DFT results

Within LDA, (Ba, F) co-doped rutile TiO2 with 1 Ba replacing Ti and 2 F replacing O in 8 formula units (lowest arrangement found, stress-free, space group Imm2, the ideal rutile cell's axes a ≤ b) (remark: the same calculation in r2SCAN+rVV10 missed its lab check; the rutile cell is partly reconstructed; undoped rutile TiO2 comes out much too soft) is found to have a soft-mode frequency along a of 207 cm-1, a soft-mode frequency along b of 207 cm-1, a soft-mode frequency along c of 241 cm-1, a soft-mode share of the ionic permittivity along a of 0.14, a soft-mode share of the ionic permittivity along b of 0.14 and a soft-mode share of the ionic permittivity along c of 0.28.

Within LDA, wurtzite GaN with Sc on 50% of the cation sites ((0001) film at -3% biaxial strain, one quasi-random Ga24Sc24N48 cell) (remark: not checked against measurements) is found to have a longitudinal sound speed along c at open circuit of 7.05 km/s.

the gas-phase ion-pair formation e⁻ + AlMe(NEtMe) → Al(NEtMe)⁺ + CH3⁻ + e⁻ was studied in ωB97M-V//ωB97X-D3(BJ) (remark: not checked against measurements), where its thermochemical threshold energy at 0 K equals 9.10 eV.

An O atom (bonded to 1 In and 2 Ga; 2.72 Å from the defect) at an O vacancy (charge 0; the missing O was bonded to 1 In and 3 Ga; nearest metals Ga at 1.3 Å, In at 2.2 Å, Ga at 2.4 Å, Ga at 3.0 Å and In at 3.5 Å) in amorphous InGaO_x (In/Ga = 1/5) was studied in r²SCAN (remark: such values missed their lab check; a learned potential made the glass), where its quadrupole coupling C_Q of ¹⁷O equals 3.84 MHz and its field-gradient asymmetry η equals 0.46.

Within HISS, F on O's site in amorphous InGaZnO4 (at an O site originally bonded to Zn at 1.97 Å, In at 2.06 Å, In at 2.20 Å, In at 2.21 Å) (remark: a learned potential made the glass; not checked against measurements; one site in one model) is found to have a reaction energy of filling the O vacancy (negative if favourable) (from ½F2, charge 0 when empty and +1 when filled, Fermi level at the conduction band minimum) of -3.53 eV and a reaction energy of filling the O vacancy (negative if favourable) (from ½F2, charge +2 when empty and +1 when filled, Fermi level at the conduction band minimum) of -5.11 eV.

Within r2SCAN + Boltzmann transport with a constant mean free path, orthorhombic K3Au5In (Imma) (r2SCAN structure, axes a < c < b) (remark: this method missed its lab check) is found to have an apparent carrier density from the size of the mean Hall coefficient at 295 K of 0.507 ×10²² cm⁻³ and a Hall mobility at 295 K per nm of mean free path of 3.27 cm²/(V s).

NH3* decomposition to NH2* + H* over Ru(0001) in the presence of coadsorbed ethylcyclopentadienyl (EtCp) at 1.9 nm⁻² (1.59 nm² cell) was studied in r2SCAN+rVV10//rev-vdW-DF2 (remark: the same calculation in rev-vdW-DF2 missed its lab check on clean surfaces' barriers; the clean surface's cell may differ in width), where its energy of the transition state less that on the clean surface, both relative to the gas equals 0.33 eV.

gaseous Rh(C2H4)(CO)⁻ (singlet, anion of: carbonyl(ethylene)rhodium) was studied in ωB97X-D3(BJ), where its Hirshfeld charge on the Rh atom equals -0.09 e, its Hirshfeld charge on the ethylene ligand equals -0.49 e and its Hirshfeld charge on the carbonyl ligand equals -0.42 e.

An O atom (bonded to 3 In and 1 Ga; 3.19 Å from the defect) at interstitial H (charge -1; as a hydroxyl; nearest metals Ga at 2.4 Å, In at 2.6 Å, In at 2.7 Å, Ga at 2.8 Å and Ga at 2.9 Å) in amorphous In-Ga oxide (In:Ga = 1:1) was studied in LAK on r2SCAN geometries (remark: such values missed their lab check; a learned potential made the glass; the structure isn't a minimum in HSE06; metals trap two of the electrons, and in HSE06 such forms are almost never as stable as charge +1; includes a lasting rearrangement of the glass), where its quadrupole coupling C_Q of ¹⁷O equals -2.82 MHz.

Within ωB97M-V//r2SCAN+rVV10, WF6 adsorbed on α-cristobalite SiO2(101) with 4.9 single silanols per nm² (coverage 0.61 per nm², intact) (remark: the same calculation in r2SCAN+rVV10 missed its lab check) is found to have an adsorption energy (negative if bound) of -0.35 eV.

F on C's site next to a vacancy of Si in 4H-SiC (P63mc) (on the hexagonal site of Si and the quasi-cubic site of C, net spin 2 μB at charge +1 and 1 μB at charge 0, in a metastable form at charge 0) was studied in HSE06 (remark: such energies were too low in their lab check), where its vertical emission energy if radiative (electron capture at charge +1) equals 1.03 eV, its vertical photoionization energy (electron release from charge 0) equals 1.74 eV, its vertical emission energy if radiative (hole capture at charge 0) equals 1.40 eV and its vertical photoionization energy (hole release from charge +1) equals 2.11 eV.

Within ωB97M-V//ωB97X-D3(BJ), the gas-phase dissociative electron attachment e⁻ + WEtF5 → WF5⁻ + C2H5 (remark: not checked against measurements) is found to have a thermochemical threshold energy at 0 K of -0.50 eV.

the gas-phase dissociative electron attachment e⁻ + InCl3(OMe2) → InCl2(OMe2)⁻ + Cl was studied in r2SCAN-D4//ωB97X-D3(BJ) (remark: not checked against measurements), where its thermochemical threshold energy at 0 K equals 1.16 eV.

Within transition-state theory on ωB97M-V//r2SCAN+rVV10, the reaction O-H* + HfCp(NMe2)3 → O-Hf(C5H5)(NMe2)2* + HNMe2 (HfCp(NMe2)3 = (cyclopentadienyl)tris(dimethylamido)hafnium) at a full inhibitor layer of butylamine (bound by BuNH2 + OH* → C4H10N* + H2O; 4.2 per nm²), less one molecule per cell, on amorphous HfO2 with 6.7 OH per nm² (1.19 nm² cell, gas at 10 Pa) (remark: not checked against measurements; a surface atom is drawn up, over an unknown barrier; from a constrained structure, not a true saddle; one patch of a glass that a learned potential made; the top may be a constrained point on the way into the layer; with estimated vibrations) is found to have a log10 of the rate constant of the reaction from the adsorbed state in s⁻¹ (250 °C) of -6.3.

perovskite CaZrO3 ((001) film at +3% biaxial strain, space group Cc, pseudocubic axes a ≤ b, single domain at 0 K and fixed strain) was studied in r2SCAN+rVV10 with PBEsol's Born charges and ε∞ (remark: not checked against measurements), where its permittivity between fields of ±1 MV/cm (normal to the film) equals 21.0, its polarization induced by 1 MV/cm (normal to the film, in the stiffer sense) equals 1.76 μC/cm² and its energy density stored at 1 MV/cm (normal to the film, in the stiffer sense) equals 0.88 J/cm³.

Within r2SCAN+rVV10, Y,Ge-codoped m-Hf0.5Zr0.5O2 (P21/c), 12.5% Y and 6.25% Ge per cation site, compensating V_O on 3.12% of O sites (stress-free, one quasi-random Hf13Zr13Y4Ge2O62 cell) is found to have a mean Bader charge of Y of 2.24 e, a mean Bader charge of Hf of 2.71 e, a mean Bader charge of Zr of 2.68 e, a mean Bader charge of Ge of 2.50 e and a mean Bader charge of O of -1.36 e.